Task: estimate the transition-state theory on HSE06-D3(BJ)//r²SCAN+rVV10 result for the reaction O-H* + MoCl5 → O-MoCl4* + HCl at a full inhibitor layer of 3-hexyne (bound by hexyne + H* → C6H11*; 2.5 per nm²) on amorphous HfO2 with 6.7 OH per 100 Å² of surface (1.19 nm² cell, gas at 10 Pa) (remark: not checked against measurements; an unconfirmed saddle; one patch of a glass that a learned potential made; the adsorbed precursor is ionized, so this holds only at about one per cell; with estimated vibrations).
Answer: lg(r_net / s⁻¹) per site, competing pathways excluded, T = 250 °C 2.8, lg(r_net / s⁻¹) per site, competing pathways excluded, T = 400 °C 2.1 and lg(r_net / s⁻¹) per site, competing pathways excluded, T = 550 °C 1.6

Task: estimate the r²SCAN+rVV10 result for a 2-atom Rh cluster on fluorinated α-Al2O3(0001), with 15.3 bridging F per nm² (unreacted with the surface) (remark: this method missed its lab check; the flat form isn't level).
Answer: energy of the heaped or upright form less the flat-lying form -0.06 eV

Q: What does rev-vdW-DF2 give for the band of the rock of CH3 bonded to Si (mixed with the rock of CH3 bonded to Al and Si; the 2nd highest in wavenumber of 3 such; 2 modes per cell) at the reacting site after the step SiMe3(NMe2) → SiMe3* + NMe2* on bare AlN(10-10) (0.9 nm² cell) (remark: not checked against measurements; the product may have lower forms)?
A: The infrared intensity I_⊥ (per cell, field perpendicular to the surface plane) is 1.0 km/mol.

Q: What does r²SCAN+rVV10 give for the etch step (*O)Si(OH)3 + H2O(g) + H2O(g) → *OH + H2O(g) + Si(OH)4(g) (H2O breaking the last Si-O back bond, with a second H2O as the proton's relay; once the site has reacted with 2 H2O) on OH-covered SiO2 (101) surface (α-cristobalite model) with 4.9 (Si-O)3Si-OH groups per nm² (1.63 nm² cell) (remark: the saddle covers only a later part of the step)?
A: The lower-bound estimate of the imaginary harmonic frequency at the transition state is 618 cm^-1.

Q: What does ωB97M-V//ωB97X-D3(BJ) give for the reactant complex of the gas-phase oxidative addition RhCl(PF3)2 + HCl → RhHCl2(PF3)2 (singlet) (remark: not checked against measurements)?
A: The enthalpy at 298 K with respect to the infinitely separated reactants is -75.5 kJ/mol.

Q: What does HSE06 give for substitutional N at one Se site next to a vacant Se site in the same Se plane of freestanding single-layer 2H-MoSe2 (remark: such sites, shapes and spins missed their lab check)?
A: The nearest-neighbour N–Mo distance in charge state +1 is 1.95 Å, the net atomic charge of N from Bader analysis, charge state +1 is -1.17 e, the total magnetic moment (spin only) in charge state 0 is 1 μ_B, the nearest-neighbour N–Mo distance in charge state 0 is 1.93 Å, the net atomic charge of N from Bader analysis, charge state 0 is -1.17 e and the total magnetic moment (spin only) in charge state -1 is 0.0 μ_B.

Task: estimate the scalar-relativistic Hartree-Fock result for an isolated pair of neutral Al and Hf atoms (lowest electronic state found, relative to the separate atoms) (remark: not checked against measurements; lacks spin-orbit coupling, which matters here).
Answer: interaction energy at a separation of 0.9 Å 177.3 eV, interaction energy at a separation of 1 Å 117.2 eV, interaction energy at a separation of 1.1 Å 77.84 eV, interaction energy at a separation of 1.2 Å 52.26 eV, interaction energy at a separation of 1.3 Å 35.10 eV and interaction energy at a separation of 1.4 Å 23.80 eV

Task: estimate the RPBE//r²SCAN+rVV10 result for the removal of one surface atom as CuI(g) on initially bare Cu(100), after adsorbing 7.9 I per nm² (1.01 nm² cell) (remark: not checked against measurements; a rebuilt layer, which a real surface needn't reach; an upper bound).
Answer: lowest removal energy found among the sites, with any ligands supplied by the surface 1.42 eV